Formula & Symmetry & Method & Result \\
\hline
Nb3CP2 & P63/mmc & r2SCAN+rVV10 & plasma frequency maximized over polarization directions 3.83 eV; plasma frequency anisotropy (ωp,max − ωp,min) 0.19 eV \\
Ac3Si3F2 & Cmcm & r2SCAN+rVV10 & plasma frequency maximized over polarization directions 3.31 eV; ratio of the second-smallest to the smallest plasma frequency 3.7 \\
Sr3In4Pb & Cmcm & r2SCAN+rVV10 & plasma frequency maximized over polarization directions 2.36 eV; plasma frequency anisotropy (ωp,max − ωp,min) 1.02 eV \\
Nb9Pd & Cmmm & r2SCAN+rVV10 & plasma frequency maximized over polarization directions 7.83 eV; plasma frequency anisotropy (ωp,max − ωp,min) 3.56 eV \\
HfTa2H4 & I41/a & r2SCAN+rVV10 & plasma frequency maximized over polarization directions 3.97 eV; plasma frequency anisotropy (ωp,max − ωp,min) 0.73 eV \\
CaTl3 & Pm-3m & r2SCAN+rVV10 & plasma frequency maximized over polarization directions 7.53 eV; plasma frequency anisotropy (ωp,max − ωp,min) 0.00 eV \\
NaPdH4 & Cmmm & r2SCAN+rVV10 & plasma frequency maximized over polarization directions 3.83 eV \\
ZrTe3 & P21/m & r2SCAN+rVV10 & plasma frequency maximized over polarization directions 5.23 eV; in-plane averaged ωp 4.04 eV \\